LDA predicts that CrWN2 (space group P-6m2) (-1.5% biaxial strain in the (0001) plane) has an electronic density of states near the Fermi level (within about 0.2 eV) of 0.757 states/eV per atom, an average vF of 3.605 10⁵ m/s and a largest atomic spin magnetic moment of 0.000 μB.
GGA-PBEsol gives tetragonal Au3Br2I (space group I4/mmm, tetragonal) an electronic density of states near the Fermi level (within about 0.2 eV) of 0.405 states/eV per atom.
WC predicts that CaAl2Si2 (space group P-3m1) has an electronic density of states near the Fermi level (within about 0.2 eV) of 0.146 states/eV per atom.
SCAN gives tetragonal V3PdCu3Zn (space group P4mm, tetragonal) an electronic density of states near the Fermi level (within about 0.2 eV) of 0.618 states/eV per atom.
GGA-PBEsol gives orthorhombic NiPdGe2 (space group Pmn2_1, orthorhombic) ((001) in-plane biaxial strain of -1.5%) an electronic density of states near the Fermi level (within about 0.2 eV) of 0.293 states/eV per atom, an E_strain of 4.702 meV/atom and an average in-plane stress (σxx + σyy)/2 (tensile > 0) of -3.322 GPa.
r²SCAN gives tetragonal PtNi3Ge2Si2 (space group P4mm, tetragonal) ((001) in-plane biaxial strain of -3%) an electronic density of states near the Fermi level (within about 0.2 eV) of 0.307 states/eV per atom.
LDA predicts that Ti2NiAl5 (space group P2) (at 16 GPa) has an electronic density of states near the Fermi level (within about 0.2 eV) of 0.556 states/eV per atom.
vdW-DF-C09 gives tetragonal NiCoAl2 (space group P4/mmm, tetragonal) (fixed RuCoAl2 cell) an electronic density of states near the Fermi level (within about 0.2 eV) of 0.557 states/eV per atom, an average vF of 4.185 10⁵ m/s, a spin polarisation of the electronic states near the Fermi level of 10.31 % and a largest atomic spin magnetic moment of 0.452 μB.